Crystal & Case & Theory & m$_{e}$* [m0] \\
\hline
hexagonal delafossite YCuO$_{2}$ & +1.2% (10$\bar{1}$0) biaxial strain & r2SCAN & 0.73 \\